Computed values

Calculations on a neutral Pt-on-Ge antisite (site 1 of 3) in Ti<sub>4</sub>Pt<sub>4</sub>Ge<sub>3</sub>Si (Cm, #8) (36-atom supercell, referenced to the pure elements) with GGA-PBEsol (remark: doubtful) yield a ΔE<sub>f</sub> of 2.53 eV.